{"formula": "ZnC6", "sg": "P6/mmm", "case": "on the lattice of AgC6", "xc": "PBEsol", "average nearest-neighbor distance [Å]": 1.687, "average nearest-neighbor distance at the 12-coordinate Zn site [Å]": 3.311}
{"formula": "CaAl2Si2-type BaCd2As2", "case": "same cell size and shape as BaCd2P2", "xc": "PBE", "average nearest-neighbor distance [Å]": 2.810, "average nearest-neighbor distance at the 4-coordinate As site [Å]": 2.733}
{"formula": "WMoRuO9", "sg": "P4mm", "case": "+2% biaxial strain in the (110) plane, other dimensions held", "xc": "PBEsol", "average nearest-neighbor distance [Å]": 1.868, "smallest first-neighbour distance of oxygen [Å]": 1.820, "distance from oxygen to the furthest atom in its first coordination sphere [Å]": 2.052}
{"formula": "YAl3N4", "sg": "C2/m", "case": "on the lattice of YSc3N4", "xc": "PBE", "average nearest-neighbor distance [Å]": 1.992, "average nearest-neighbor distance at the 6-coordinate Al site [Å]": 2.269}
{"formula": "CdCO3", "sg": "R-3c", "case": "on the lattice of MnCO3", "xc": "r2SCAN", "average nearest-neighbor distance [Å]": 1.459, "average nearest-neighbor distance at the 6-coordinate Cd site [Å]": 2.192}
{"formula": "Ga2TeS", "sg": "#69", "case": "same cell size and shape as Al2TeS", "xc": "r2SCAN", "average nearest-neighbor distance [Å]": 2.586, "average distance from the Ga site to its first coordination shell [Å]": 3.176}
{"formula": "SbInSeTe2", "case": "2D sheet", "xc": "PBEsol", "average nearest-neighbor distance [Å]": 2.907, "thickness between the outermost atoms [Å]": 6.754, "lattice constant a [Å]": 4.147, "average nearest-neighbor distance at the 6-coordinate In site [Å]": 2.899}
{"formula": "YIn2N3", "sg": "#71", "case": "+1.6% (001) biaxial strain, out-of-plane dimension fixed", "xc": "PBE", "average nearest-neighbor distance [Å]": 2.366, "smallest first-neighbour distance of nitrogen [Å]": 2.348, "distance from nitrogen to the furthest atom in its first coordination sphere [Å]": 2.463}
{"formula": "BaSb2Te4", "case": "2D sheet", "xc": "r2SCAN", "average nearest-neighbor distance [Å]": 3.147, "thickness between the outermost atoms [Å]": 11.68, "lattice constant a [Å]": 4.457, "average nearest-neighbor distance at the 6-coordinate Sb site [Å]": 3.132}
{"formula": "Hg4Te3Se", "sg": "#215", "case": "+1.6% uniaxial deformation along [110], cell otherwise fixed", "xc": "LDA", "average nearest-neighbor distance [Å]": 2.728, "smallest first-neighbour distance of selenium [Å]": 2.685, "distance from selenium to the furthest atom in its first coordination sphere [Å]": 2.687}
{"formula": "CdMgBr2I2", "sg": "#25", "case": "under +2.4% shear between [010] and [001]", "xc": "PBE+D3(BJ)", "average nearest-neighbor distance [Å]": 2.645, "smallest first-neighbour distance of cadmium [Å]": 2.636, "distance from cadmium to the furthest atom in its first coordination sphere [Å]": 2.791}
{"formula": "TiTaMo4", "sg": "P2/m", "case": "+1.5% biaxial strain in the (001) plane, other dimensions held", "xc": "r2SCAN", "average nearest-neighbor distance [Å]": 2.724, "smallest first-neighbour distance of titanium [Å]": 2.742, "distance from titanium to the furthest atom in its first coordination sphere [Å]": 3.185}